oxygen-vacancy–hydrogen complex near the interface of an amorphous Al2O3 film on amorphous InGaZn4O7, 0.2 Å into the amorphous InGaZn4O7 from interface 2 | HSE06 hybrid DFT (remark: one site in one model; a lower structure may be missing; the passivant doesn't stay bonded at the defect; includes a wider rearrangement of the stack; not checked against measurements) | H dissociation energy to interstitial H 6.9 Å into a-InGaZn4O7, E_F at the VBM of a-InGaZn4O7: 0.26 eV | binding energy (positive if bound) relative to interstitial H 6.9 Å into the amorphous InGaZn4O7, Fermi level at mid-gap of amorphous InGaZn4O7: 0.26 eV